hybrid DFT (HSE06) run on KWF₅ (C2/c) finished: theoretical Eg (direct) = 2.60 eV
hybrid DFT (HSE06) run on C19H15FeNO3 (P-1) finished: theoretical Eg (direct) = 2.65 eV, theoretical E_gap with SO coupling = 2.62 eV
hybrid DFT (HSE06) run on CsLi2(NH2)3 (Cmcm) finished: theoretical Eg (direct) = 3.68 eV, theoretical E_gap with SO coupling = 3.68 eV
hybrid DFT (HSE06) run on CaCl₂·4H₂O (P-1) finished: theoretical Eg (direct) = 6.79 eV, theoretical E_gap with SO coupling = 6.78 eV